DFT results

When manganese germanide (MnGe2) (I4/mcm, #140) is calculated with DFT (PBE), the density is 7.49 g/cm³, the energy above competing phases is 46 meV/atom, the cohesive energy is 3.82 eV/atom and the states at Fermi level is 0.54 per eV per atom.